## the reaction CH3CH2OH* → CH3CH2O* + H* on Ru(0001) precovered with 0.6 cymene per nm², 1.59 nm² cell, cymene: p-cymene
rev-vdW-DF2 results
remark: this method missed its lab check on clean surfaces' barriers; any barrier to entering the layer is left out
ETS relative to the gas-phase reactant: -0.24 eV

## dissociation of adsorbed NH3 into NH2* and H* on Rh(211) bearing 1.7 hexafluoroacetylacetonate per nm², 1.78 nm² cell, hfac: hexafluoroacetylacetonate
r²SCAN+rVV10//rev-vdW-DF2 results
remark: the same calculation in rev-vdW-DF2 missed its lab check on clean surfaces' barriers; the layer has a lower arrangement that the search missed; the search may have missed a lower arrangement of the layer; any barrier to entering the layer is left out; the slab's lower magnetic state isn't used
ETS relative to the gas-phase reactant: -0.57 eV